Simulation summary

a single Mo adatom at an A step (with a square microfacet) of Cu(111) by transition-state theory on RPBE with r²SCAN+rVV10's prefactor (remark: the same calculation in r2SCAN+rVV10 missed its lab check on barriers; the adatom is metastable, as it's lower once it enters or rearranges the surface; the prefactor is assumed, and may be tenfold off) -> rate per path of descending the step by exchange (25 °C) 1.5e+08 s⁻¹, rate per path of descending the step by exchange (100 °C) 9e+08 s⁻¹, rate per path of descending the step by exchange (250 °C) 6.8e+09 s⁻¹, rate per path of descending the step by exchange (400 °C) 2.1e+10 s⁻¹
wurtzite GaN (P63mc), Mn-on-Ga substitution, M_tot = 2 μ_B at q = +2, M_tot = 3 μ_B at q = +1 by HISS (remark: such values missed their lab check) -> vertical emission energy if radiative (electron capture at charge +2) 2.80 eV, vertical photoionization energy (hole release from charge +2) 1.26 eV
A15 V3As (Pm-3n), r2SCAN structure by DFT-r2SCAN -> ballistic conductance per area (across the (001) plane) 0.301 ×10¹⁵ S/m², ballistic conductance per area (across the (110) plane) 0.311 ×10¹⁵ S/m², ballistic conductance per area (across the (111) plane) 0.318 ×10¹⁵ S/m²
ZnInGaO4 (R3m), vacancy on Zn's site, ordered model, charge -2, no free-carrier scattering, 1e20 defects/cm³ by HSE06 (partly with r²SCAN force constants) + T-matrix and Boltzmann transport (remark: the same calculation in r2SCAN missed its lab check on dopants that give free carriers; the defect's scattering is probably a little low; the real, disordered material conducts heat much less well; a lower structure may have been missed; this charge state may not be the stable one) -> mean phonon-defect scattering rate (0.5 THz) 0.052 ns⁻¹, mean phonon-defect scattering rate (1 THz) 0.81 ns⁻¹, mean phonon-defect scattering rate (1.5 THz) 4.8 ns⁻¹, mean phonon-defect scattering rate (2 THz) 17 ns⁻¹, mean phonon-defect scattering rate (3 THz) 62 ns⁻¹, mean phonon-defect scattering rate (4 THz) 90 ns⁻¹
AlHCl/W(110) adsorption system by optB88-vdW//rev-vdW-DF2 (remark: the same calculation in rev-vdW-DF2 missed its lab check) -> formation energy (against Al(s) and HCl(g)) -3.11 eV
isolated neutral Co–Sb atom pair, head-on approach along the lowest potential curve found, at the stated c.m. energy by scalar-relativistic r²SCAN (remark: not checked against measurements; r2SCAN's free Co atom has a configuration that isn't the lowest in CCSD(T)) -> distance of closest approach (at 1 eV) 1.849 Å, distance of closest approach (at 3 eV) 1.756 Å, distance of closest approach (at 10 eV) 1.582 Å, distance of closest approach (at 30 eV) 1.363 Å, distance of closest approach (at 100 eV) 1.099 Å
bare Au(111) slab, recoil ejection of Au from the surface, kick along the outward normal to the Au atom, which has 9 Au-Au bonds to the surface and is outermost, 0.87 nm² cell at 0 K by RPBE on r²SCAN geometries (remark: the same calculation in r2SCAN missed its lab check on differences between elements' cohesive energies) -> frozen-atom removal energy (to take neutral Au far away with every atom frozen) 2.88 eV
amorphous ternary oxide containing gallium and zinc in a mole ratio of 2 to 1, O atom (bonded to 1 Ga and 2 Zn at 1.80 to 1.93 Å) (the 3rd highest in coupling of 3 such), defect-free quenched configuration #2 by DFT-r2SCAN (remark: such values missed their lab check; a learned potential made the glass) -> quadrupole coupling C_Q of ¹⁷O 5.11 MHz, field-gradient asymmetry η 0.56